Computed values

Crystal; Method; Remark; log10 of the number of permeation-barrier crossings per pore per second from feed gas at 1 bar and 25 °C; log10(prefactor/s⁻¹) for single-pore barrier crossing from the gas (p = 1 bar, T = 25 °C); log10 of the number of permeation-barrier crossings per pore per second from feed gas at 1 bar and 400 °C; log10(prefactor/s⁻¹) for single-pore barrier crossing from the gas (p = 1 bar, T = 400 °C)
one H2 molecule on free-standing graphene with a divacancy whose 4 rim atoms are replaced by O; transition-state theory on r²SCAN+rVV10; "not checked against measurements; rough, by a factor of ten or more; no tunnelling"; -32.4; 3.8; -10.7; 5.3